DFT results

When monoclinic CdNa$_{2}$SiSeS$_{3}$ [#8] is calculated with SOGGA11-X, the theoretical band gap is 5.1 eV. We ran ωB97X on Au4CoSn2S7 [C2] (remark: not the ground state) and found that its highest spin moment of any atom is 2.572 μ_B. When HfNbF6 [Fm-3m] is calculated with CHGNet 0.3.0 (machine-learned potential), the volume is 19 Å3/atom. We ran MS-PBEl on trigonal NiCoCl$_{6}$ [#162] (under uniaxial strain of +3% in the [0001] direction) and found that its magnetization M is 0.1 Bohr magnetons per atom. We ran HSE06 on monoclinic GaPd$_{6}$Ca$_{2}$ [#12] (under uniaxial strain of -1% in the [100] direction) and found that its volume is 18 Å3/atom. We ran r²SCAN on Cs5HF4 [C2/m] and found that its unit cell dimension a is 14.24 Å, its b is 4.287 Å, its unit-cell edge length c is 10.53 Å, its crystallographic density D$_{x}$ is 4.405 g/cm^3, its average nearest-neighbor distance ⟨d$_{NN}$⟩ is 3.014 Å and its lattice angle β of the conventional cell is 119.6 degrees. We ran HSE06+D3 on trigonal SnHf$_{2}$S$_{2}$Se$_{4}$ [#156] (pressurized to 1 GPa) and found that its unit cell dimension a is 3.697 Å, its unit-cell edge length c is 18.15 Å, its crystallographic density D$_{x}$ is 6.613 g/cm^3, its average nearest-neighbor distance ⟨d$_{NN}$⟩ is 2.609 Å, its shortest Hf nearest-neighbour distance is 2.537 Å and its distance from hafnium to the furthest atom in its first coordination sphere is 2.660 Å. We ran MACE-MPA-0+D3(BJ) (machine-learned potential) on triclinic Th$_{2}$NAsO [#1] and found that its E$_{form}$ is -2.4 eV atom⁻¹. We ran PET-OMat-S (machine-learned potential) on tetragonal MgLi$_{2}$GeTe$_{4}$ [#82] and found that its C$_{44}$ is 15.68 GPa, its Poisson's ratio (Hill) is 0.305, its longitudinal wave velocity of the polycrystalline aggregate is 3.113 km/s, its polycrystalline transverse sound velocity is 1.649 km/s and its Debye temperature (elastic) is 172.6 K. We ran LDA on trigonal Pt$_{2}$ZrLaGe$_{2}$ [#164] (remark: doubtful: it includes the strain energy of another functional's geometry) and found that its E$_{form}$ is -1.0 eV atom⁻¹. We ran PBEsol on orthorhombic Mn$_{2}$LaSiN [#63] and found that its highest spin moment of any atom is 1.969 μ_B. We ran MACE-MPA-0 (machine-learned potential) on hexagonal Cr2MoVN4 [P-6m2] (-2.25% (0001) biaxial strain) and found that its volume is 9 Å3/atom. We ran PBEsol+DMFT on CuSnS3 [P21/m] and found that its highest long-lived on-site d-electron moment in the paramagnetic (PM) phase is 0.051 μ_B, its instantaneous d-shell moment (maximum over sites) is 0.504 μ_B and its quasiparticle mass enhancement is 1.033. We ran SCAN on In5GaN3As3 [P3m1] (at 5 GPa) and found that its electronic density of states near the Fermi level (within about 0.4 eV) is 0.273 states/eV per atom. We ran TPSS on InGaAl8As4P6 [Pm] and found that its absorption edge at α = 10 μm⁻¹ is 3.016 eV, its 589 nm reflectivity is 29.52 %, its index of refraction n for 589 nm light is 3.379, its extinction coefficient κ (λ = 589 nm) is 0.015, its index of refraction n for 193 nm light is 1.322 and its extinction coefficient κ (λ = 193 nm) is 2.737. When triclinic RbKSe$_{2}$O$_{8}$F$_{2}$ [#1] (under biaxial strain of -2% in the (010) plane) is calculated with HSE06, the theoretical band gap is 5.7 eV. When triclinic AlPdAg$_{5}$ [#1] (pressurized to 16 GPa) is calculated with LDA, the electronic density of states near the Fermi level (within about 0.2 eV) is 0.285 states/eV per atom. We ran r²SCAN on triclinic PdCoPt$_{6}$Fe$_{8}$ [#2] (pressurized to 20 GPa) and found that its electronic density of states near the Fermi level (within about 0.4 eV) is 0.502 states/eV per atom, its spin polarization near E$_{F}$ is -50.12 % and its highest spin moment of any atom is 3.225 μ_B. We ran SevenNet-l3i5 (machine-learned potential) on orthorhombic Pt$_{2}$NiRh$_{21}$ [#71] and found that its E$_{form}$ is 0.0 eV atom⁻¹. When Cd4Be3S6Se [R3m] is calculated with r²SCAN, the electron effective mass m* is 0.26 mₑ. We ran PBEsol on rhombohedral ZnCd$_{5}$MgTe$_{7}$ [#160] and found that its E$_{form}$ is -0.4 eV atom⁻¹. When trigonal V$_{2}$NiCoP$_{4}$ [#164] is calculated with PBEsol, the electronic density of states near the Fermi level (within about 0.2 eV) is 0.520 states/eV per atom. When orthorhombic Sn$_{3}$CdZn$_{2}$Sr$_{3}$Ba$_{3}$ [#44] is calculated with HSE06, the E$_{form}$ is -0.5 eV atom⁻¹. We ran PBEsol on TaNb2Ni2Al7 [Cm] (-3% uniaxial strain along [010]) and found that its volume is 15 Å3/atom. We ran LDA on cubic Zn$_{7}$Ru [#225] and found that its electronic density of states near the Fermi level (within about 0.2 eV) is 0.478 states/eV per atom. When monoclinic Ni$_{5}$Co$_{2}$Fe$_{2}$ [#12] is calculated with MEAM (force field), the Voigt–Reuss–Hill shear modulus is 83.16 GPa, the Young's modulus (Voigt–Reuss–Hill average) is 218.2 GPa, the Poisson's ratio (Hill) is 0.312, the longitudinal wave velocity of the polycrystalline aggregate is 5.953 km/s, the polycrystalline transverse sound velocity is 3.111 km/s and the Debye temperature (elastic) is 462.7 K. When FrKMnF5 [Pmmm] is calculated with PBEsol (remark: doubtful), the electron effective mass m* is 8.59 mₑ. We ran r²SCAN+D4 on β-tin elemental silicon and found that its electronic density of states near the Fermi level (within about 0.4 eV) is 0.330 states/eV per atom and its ΔE relative to P6/mmm is -5.03 meV atom⁻¹. When orthorhombic CoTaTe$_{5}$ [#63] is calculated with rVV10, the lowest optical phonon frequency at Γ (imaginary shown as negative) is 30.81 cm^-1. When rhombohedral Al$_{3}$Ni$_{2}$CoRu$_{2}$ [#160] (+3% uniaxial deformation along [1$\bar{1}$00], cell otherwise fixed) is calculated with HSEsol, the theoretical band gap is 0.0 eV. We ran r²SCAN+SOC on α-AuTi and found that its electronic density of states near the Fermi level (within about 0.2 eV) is 0.509 states/eV per atom. When cubic ordered CuI$_{0.75}$Cl$_{0.25}$ [#215] (under biaxial strain of -0.5% in the (001) plane) is calculated with PBEsol, the electron effective mass m* is 0.16 mₑ.